Simulation summary

At the HSEsol level, the (100) surface of Rb2MgCl2Br2 [I4/mmm] (12.5 Å film) shows a calculated VBM–CBM gap of 4.84 eV.